Simulation summary

According to DLPNO-CCSD(T)/CBS//B3LYP-D4 plus ωB97M-V/SMD solvation, the aqueous cleavage of the Si-Sn bond of SiH2(OH)-SnH3 (a cluster model of SiGeSn) by HF2⁻ (3 further explicit waters, etchant at 1 mol/L, direct path with no adduct) (remark: this method missed its lab check) has a free energy of activation ΔG$_{act}$ (25 °C, max. rise from reactants or any prior minimum) of 68.8 kJ/mol and a log10 k (Eyring, per bond, k in s⁻¹, 25 °C, 1 M etchant) of 0.7.
According to LC-ωPBE-D3(BJ)/SMD//B3LYP-D4, the wet chemical oxidation of the Si-Ge bond in SiGe (cluster model SiH$_{2}$(OH)-Ge(SiH$_{3}$)$_{3}$) by HO$_{2}$⁻ in water (3 more waters included explicitly, 1 mol dm⁻³ etchant, oxidation proceeds stepwise) (remark: this method missed its lab check; ωB97M-V's barriers for Ge and SiGe are far above those from measured etch rates) has a free energy of activation ΔG$_{act}$ (25 °C, max. rise from reactants or any prior minimum) of 45.2 kJ/mol and a log10 k (Eyring, per bond, k in s⁻¹, 25 °C, 1 M etchant) of 4.9.
At the r2SCAN-D4/SMD//B3LYP-D4 level, the aqueous cleavage of the Ge-O bond of GeCl(OH)2-OGeH3 (a cluster model of GeO2) by water (3 further explicit waters, in pure water, associative path) (remark: this method missed its lab check) shows a free energy of activation ΔG$_{act}$ (25 °C, max. rise from reactants or any prior minimum) of 26.0 kJ/mol and a decadic logarithm of the Eyring–Polanyi rate per bond in s⁻¹ at 25 °C in neat water of 8.2.
At the ωB97M-V/SMD//B3LYP-D4 level, the aqueous cleavage of the Si-N bond of Si(OSi(OH)3)(OH)2-NHSiH3 (a cluster model of nitride with silica on it) by OH⁻ (with 3 extra explicit water molecules and 1 M etchant, via an associative route) (remark: this method missed its lab check; ωB97M-V's Si-N barriers are far below those from measured etch rates) shows a free energy of activation ΔG$_{act}$ (25 °C, max. rise from reactants or any prior minimum) of 59.3 kJ/mol, a log10 k (Eyring, per bond, k in s⁻¹, 25 °C, 1 M etchant) of 2.4 and a log10 k$_{Eyring}$ (second order, per bond, k in L mol⁻¹ s⁻¹, dilute limit, 25 °C) of 7.3.
According to ωB97M-V/C-PCM//B3LYP-D4, the aqueous cleavage of the Si-Si bond of Si(OH)3-SiH3 (a cluster model of silicon) by HF with H3O⁺ (3 further explicit waters, etchant at 1 mol/L, its parts already together, an alternative to the lowest path found, associative path) (remark: this method missed its lab check) has a free energy of activation ΔG$_{act}$ (25 °C, max. rise from reactants or any prior minimum) of 126.1 kJ/mol.
According to ωB97M-V/C-PCM//B3LYP-D4, the aqueous cleavage of the Si-O bond of Si(C3H7)(OH)2-OSiH3 (a cluster model of a low-k film or a silane's monolayer) by HF with H3O⁺ (3 additional explicit water molecules, 1 M preassociated etchant, associative pathway) (remark: this method missed its lab check) has a free energy of activation ΔG$_{act}$ (25 °C, max. rise from reactants or any prior minimum) of 65.2 kJ/mol and a base-10 logarithm of the per-bond Eyring rate in s⁻¹ at 25 °C and a pre-associated etchant concentration of 1 mol L⁻¹ of 1.4.
According to DLPNO-CCSD(T)/CBS//B3LYP-D4 plus ωB97M-V/SMD solvation, Si–Si bond oxidation in SiH(OH)$_{2}$-SiH$_{3}$ (Si cluster model) by aqueous HO$_{2}$⁻ (3 more waters included explicitly, 1 mol dm⁻³ etchant, oxidation proceeds stepwise) (remark: this method missed its lab check) has a free energy of activation ΔG$_{act}$ (25 °C, max. rise from reactants or any prior minimum) of 31.1 kJ/mol and a log10 k (Eyring, per bond, k in s⁻¹, 25 °C, 1 M etchant) of 7.3.
At the ωB97M-V/SMD//B3LYP-D4 level, the aqueous Si(OH)$_{3}$-OSiH$_{3}$ + HF$_{2}$⁻ reaction (Si–O cleavage, SiO$_{2}$ cluster model) (1 further explicit water, etchant at 1 mol/L, associative path) (remark: this method missed its lab check; with so few waters the separated reactants lie too high, so the etchant seems too reactive) shows a free energy of activation ΔG$_{act}$ (25 °C, max. rise from reactants or any prior minimum) of 38.4 kJ/mol, a log10 k (Eyring, per bond, k in s⁻¹, 25 °C, 1 M etchant) of 6.1 and a log10 k$_{Eyring}$ (second order, per bond, k in L mol⁻¹ s⁻¹, dilute limit, 25 °C) of 6.1.
According to ωB97M-V/C-PCM//B3LYP-D4, H$_{3}$O⁺-assisted HF attack on SiH$_{3}$–OSiH$_{3}$ (molecular model of hydrogen silsesquioxane) in water with cleavage of the Si–O bond (3 extra explicit H2O, [preassociated etchant] = 1 M, associative alternative to the lowest-energy path found) (remark: this method missed its lab check; rough, as a constrained structure stands in for a saddle) has a free energy of activation ΔG$_{act}$ (25 °C, max. rise from reactants or any prior minimum) of 69.7 kJ/mol.
At the r2SCAN-D4/SMD//B3LYP-D4 level, acid attack by aqueous H$_{3}$O⁺ on the silicon nitride model cluster Si(OH)$_{3}$-NH$_{2}$ with hydrolysis of its Si–N bond (1 further explicit water, etchant at 1 mol/L, associative path) (remark: this method missed its lab check; with so few waters the separated reactants lie too high, so the etchant seems too reactive; ωB97M-V's Si-N barriers are far below those from measured etch rates) shows a free energy of activation ΔG$_{act}$ (25 °C, max. rise from reactants or any prior minimum) of 36.0 kJ/mol and a log10 k (Eyring, per bond, k in s⁻¹, 25 °C, 1 M etchant) of 6.5.
According to PBE0-D3(BJ)/SMD//B3LYP-D4, HF$_{2}$⁻-induced rupture of the Si–Si bond in the model silicon cluster SiH$_{3}$-SiH$_{3}$ in water (3 additional explicit water molecules, 1 M etchant, associative pathway, not the lowest path found) (remark: this method missed its lab check) has a free energy of activation ΔG$_{act}$ (25 °C, max. rise from reactants or any prior minimum) of 102.6 kJ/mol.
At the PBE0-D3(BJ)/SMD//B3LYP-D4 level, the aqueous cleavage of the Si-C bond of Si(OH)2F-CH2SiH3 (a cluster model of SiC or SiCO) by HF (3 further explicit waters, etchant at 1 mol/L, an alternative to the lowest path found, associative path) (remark: this method missed its lab check) shows a free energy of activation ΔG$_{act}$ (25 °C, max. rise from reactants or any prior minimum) of 155.2 kJ/mol.
At the PBE0-D3(BJ)/SMD//B3LYP-D4 level, the aqueous cleavage of the Hf-N bond of Hf(NH2)3-NHHf(NH2)3 (a cluster model of a nitrogen-rich nitride of Hf) by F⁻ (3 additional explicit water molecules, 1 M etchant, pathway in which the metal first binds the incoming group) (remark: this method missed its lab check; the metal has fewer neighbors than in many solids, so may react far more easily than its film; the metal may hold too few waters; ωB97M-V's barriers on metals are below measured ones; forms with a further bridge, which can be much lower, were left out) shows a free energy of activation ΔG$_{act}$ (25 °C, max. rise from reactants or any prior minimum) of 33.3 kJ/mol and a log10 k (Eyring, per bond, k in s⁻¹, 25 °C, 1 M etchant) of 7.0.
According to PBE0-D3(BJ)/SMD//B3LYP-D4, the aqueous cleavage of the Sb-O bond of Sb(OH)2-OSb(OH)2 (a cluster model of the native oxide of a III-V compound of Sb) by H3PO4 (3 additional explicit water molecules, 1 M etchant, associative pathway, not the lowest path found) (remark: this method missed its lab check; rough, as a constrained structure stands in for a saddle) has a free energy of activation ΔG$_{act}$ (25 °C, max. rise from reactants or any prior minimum) of 18.8 kJ/mol.
According to PBE0-D3(BJ)/SMD//B3LYP-D4, the aqueous cleavage of the Ge-O bond of Ge(OH)3-OGe(OH)3 (a cluster model of GeO2) by NH2OH (by its O) (3 further explicit waters, etchant at 1 mol/L, an alternative to the lowest path found, associative path) (remark: this method missed its lab check) has a free energy of activation ΔG$_{act}$ (25 °C, max. rise from reactants or any prior minimum) of 52.5 kJ/mol.
At the ωB97M-V/SMD//B3LYP-D4 level, Si-O bond breaking by HF(aq) plus H$_{3}$O⁺(aq) in SiO$_{2}$ modeled as a Si(OH)$_{3}$-OSi(OH)F$_{2}$ cluster (3 additional explicit water molecules, 1 M preassociated etchant, associative pathway) (remark: this method missed its lab check) shows a free energy of activation ΔG$_{act}$ (25 °C, max. rise from reactants or any prior minimum) of 58.8 kJ/mol and a base-10 logarithm of the per-bond Eyring rate in s⁻¹ at 25 °C and a pre-associated etchant concentration of 1 mol L⁻¹ of 2.5.
At the PBE0-D3(BJ)/SMD//B3LYP-D4 level, the cleavage of the Ge-H bond in GeH(GeH$_{3}$)$_{2}$-H (Ge cluster model) by aqueous OH⁻ (with 2 extra explicit water molecules and 1 M etchant, via an associative route) (remark: this method missed its lab check; rough, as its top isn't a saddle; ωB97M-V's barriers for Ge and SiGe are far above those from measured etch rates) shows a free energy of activation ΔG$_{act}$ (25 °C, max. rise from reactants or any prior minimum) of 113.7 kJ/mol and a log10 k (Eyring, per bond, k in s⁻¹, 25 °C, 1 M etchant) of -7.1.
According to r2SCAN-D4/SMD//B3LYP-D4, Si-Si bond cleavage in Si(SiH$_{3}$)(OH)$_{2}$-SiH$_{3}$ (a cluster model of silicon) by H$_{3}$PO$_{4}$ in aqueous solution (3 additional explicit water molecules, 1 M etchant, associative pathway, not the lowest path found) (remark: this method missed its lab check) has a free energy of activation ΔG$_{act}$ (25 °C, max. rise from reactants or any prior minimum) of 90.1 kJ/mol.
According to ωB97M-V/SMD//B3LYP-D4, oxidative attack by aqueous H$_{2}$O$_{2}$ on the Ge–H bond of the Ge model cluster GeH(GeH$_{3}$)$_{2}$-H (microsolvated by 2 additional waters, 1 mol/L etchant, concerted oxidation) (remark: this method missed its lab check; B3LYP-D4 and ωB97M-V disagree, so the saddle may be misplaced; probably too high, as this functional overestimates saddles with a long O-O bond; ωB97M-V's barriers for Ge and SiGe are far above those from measured etch rates) has a free energy of activation ΔG$_{act}$ (25 °C, max. rise from reactants or any prior minimum) of 159.4 kJ/mol, a log10 k (Eyring, per bond, k in s⁻¹, 25 °C, 1 M etchant) of -15.1 and a log10 k$_{Eyring}$ (second order, per bond, k in L mol⁻¹ s⁻¹, dilute limit, 25 °C) of -15.1.
At the DLPNO-CCSD(T)/CBS//B3LYP-D4 plus ωB97M-V/SMD solvation level, the hydrolysis of the Si–H bond of Si(OH)$_{2}$F-H in water (associative route in pure H₂O, 3 explicit waters in addition to the reactants) (remark: this method missed its lab check) shows a free energy of activation ΔG$_{act}$ (25 °C, max. rise from reactants or any prior minimum) of 93.7 kJ/mol and a decadic logarithm of the Eyring–Polanyi rate per bond in s⁻¹ at 25 °C in neat water of -3.6.
At the ωB97M-V/SMD//B3LYP-D4 level, the wet-etch step in which HF(aq) and H$_{3}$O⁺(aq) together cleave the B-O bond of B(OH)F-OSi(OH)$_{3}$ (model cluster for borosilicate glass) (3 additional explicit water molecules, 1 M preassociated etchant, associative pathway) (remark: this method missed its lab check; rough, as its top isn't a saddle) shows a Gibbs free energy barrier at 25 °C (largest rise from the reactants or any preceding minimum, including off-path minima) of 44.9 kJ/mol and a base-10 logarithm of the per-bond Eyring rate in s⁻¹ at 25 °C and a pre-associated etchant concentration of 1 mol L⁻¹ of 4.9.
At the r2SCAN-D4/SMD//B3LYP-D4 level, aqueous Si–N hydrolysis of the Si(NH$_{2}$)$_{2}$F-NHSiH$_{3}$ cluster model of SiN_x with water as the attacking species (no further explicit waters, etchant at 1 mol/L, associative path) (remark: this method missed its lab check; probably overstates the barrier, as another protonated group would leave first; ωB97M-V's Si-N barriers are far below those from measured etch rates) shows a free energy of activation ΔG$_{act}$ (25 °C, max. rise from reactants or any prior minimum) of 103.4 kJ/mol and a decadic logarithm of the Eyring–Polanyi rate per bond in s⁻¹ at 25 °C in neat water of -5.3.
At the LC-ωPBE-D3(BJ)/SMD//B3LYP-D4 level, the Si–O bond-breaking reaction in H$_{3}$PO$_{4}$-assisted aqueous hydrolysis of a low-k organosilicate, modeled by the Si(CH$_{3}$)(OH)$_{2}$-OSiH$_{3}$ cluster (3 extra explicit H2O, [etchant] = 1 M, direct, adduct-free alternative to the lowest pathway found) (remark: this method missed its lab check) shows a free energy of activation ΔG$_{act}$ (25 °C, max. rise from reactants or any prior minimum) of 100.7 kJ/mol.
According to ωB97M-V/C-PCM//B3LYP-D4, the Si-N hydrolysis step in acidic wet etching of SiCN (modeled by the Si(NH$_{2}$)$_{3}$-NHSi(CH$_{3}$)$_{3}$ cluster) with aqueous H$_{3}$O⁺ (3 additional explicit water molecules, 1 M etchant, associative pathway, not the lowest path found) (remark: this method missed its lab check; the vibrations don't confirm a saddle; ωB97M-V's Si-N barriers are far below those from measured etch rates) has a free energy of activation ΔG$_{act}$ (25 °C, max. rise from reactants or any prior minimum) of 39.9 kJ/mol.
According to ωB97M-V/SMD//B3LYP-D4, the aqueous oxidation of the Si-H bond of SiH(SiH3)2-H (a cluster model of silicon) by H2O2 with NH3 (3 further explicit waters, etchant at 1 mol/L, its parts already together, multistep oxidation) (remark: this method missed its lab check) has a free energy of activation ΔG$_{act}$ (25 °C, max. rise from reactants or any prior minimum) of 112.9 kJ/mol and a base-10 logarithm of the per-bond Eyring rate in s⁻¹ at 25 °C and a pre-associated etchant concentration of 1 mol L⁻¹ of -7.0.
At the ωB97M-V/C-PCM//B3LYP-D4 level, the aqueous cleavage of the Si-O bond of Si(CH3)3-OSiH3 (a cluster model of a low-k organosilicate) by HF with acetic acid (3 further explicit waters, etchant at 1 mol/L, its parts already together, direct path with no adduct) (remark: this method missed its lab check) shows a free energy of activation ΔG$_{act}$ (25 °C, max. rise from reactants or any prior minimum) of 108.7 kJ/mol and a base-10 logarithm of the per-bond Eyring rate in s⁻¹ at 25 °C and a pre-associated etchant concentration of 1 mol L⁻¹ of -6.2.
At the r2SCAN-D4/SMD//B3LYP-D4 level, the aqueous cleavage of the Si-N bond of SiF3-NHSiH3 (a cluster model of silicon nitride) by acetic acid (3 additional explicit water molecules, 1 M etchant, associative pathway, not the lowest path found) (remark: this method missed its lab check; rough, as a constrained structure stands in for a saddle; ωB97M-V's Si-N barriers are far below those from measured etch rates) shows a free energy of activation ΔG$_{act}$ (25 °C, max. rise from reactants or any prior minimum) of 43.7 kJ/mol.
According to ωB97M-V/SMD//B3LYP-D4, the aqueous-phase scission of the Si-O linkage by F⁻ in the Si(CH$_{3}$)$_{2}$(OH)-OSiH$_{3}$ cluster representing a low-κ organosilicate dielectric (with 3 extra explicit water molecules and 1 M etchant, via an associative route) (remark: this method missed its lab check) has a free energy of activation ΔG$_{act}$ (25 °C, max. rise from reactants or any prior minimum) of 77.4 kJ/mol, a log10 k (Eyring, per bond, k in s⁻¹, 25 °C, 1 M etchant) of -0.8 and a log10 k$_{Eyring}$ (second order, per bond, k in L mol⁻¹ s⁻¹, dilute limit, 25 °C) of -0.8.
According to ωB97M-V/C-PCM//B3LYP-D4, the cleavage of the Si–O bond by HF in water for the Si(OSiH$_{3}$)(OH)$_{2}$-OSiH$_{3}$ cluster model of SiO$_{2}$ (with 3 extra explicit water molecules and 1 M etchant, via an associative route) (remark: this method missed its lab check) has a free energy of activation ΔG$_{act}$ (25 °C, max. rise from reactants or any prior minimum) of 63.7 kJ/mol and a log10 k (Eyring, per bond, k in s⁻¹, 25 °C, 1 M etchant) of 1.6.
At the ωB97M-V/C-PCM//B3LYP-D4 level, the aqueous cleavage of the Si-C bond of Si(OH)3-CH2SiH3 (a cluster model of SiC or SiCO) by HF with H3O⁺ (3 further explicit waters, etchant at 1 mol/L, its parts already together, dissociative path) (remark: this method missed its lab check) shows a free energy of activation ΔG$_{act}$ (25 °C, max. rise from reactants or any prior minimum) of 151.6 kJ/mol and a base-10 logarithm of the per-bond Eyring rate in s⁻¹ at 25 °C and a pre-associated etchant concentration of 1 mol L⁻¹ of -13.8.
At the r2SCAN-D4/SMD//B3LYP-D4 level, the silicon nitride wet-etch step in which water, aided by H$_{3}$PO$_{4}$, cleaves the Si-N bond of the model cluster Si(NH$_{2}$)(OH)$_{2}$-NHSiH$_{3}$ in aqueous solution (with 3 extra explicit water molecules and 1 M etchant, via an associative route) (remark: this method missed its lab check; probably overstates the barrier, as another protonated group would leave first; ωB97M-V's Si-N barriers are far below those from measured etch rates) shows a Gibbs free energy barrier at 25 °C (largest rise from the reactants or any preceding minimum, including off-path minima) of 43.9 kJ/mol and a log10 k (Eyring, per bond, k in s⁻¹, 25 °C, 1 M etchant) of 5.1.
According to PBE0-D3(BJ)/SMD//B3LYP-D4, Si–C bond cleavage in the SiC or SiCO cluster model Si(CH$_{2}$SiH$_{3}$)F$_{2}$-CH$_{2}$SiH$_{3}$ by HF in aqueous solution (with 3 extra explicit water molecules and 1 M etchant, via an associative route) (remark: this method missed its lab check) has a free energy of activation ΔG$_{act}$ (25 °C, max. rise from reactants or any prior minimum) of 155.9 kJ/mol and a log10 k (Eyring, per bond, k in s⁻¹, 25 °C, 1 M etchant) of -14.5.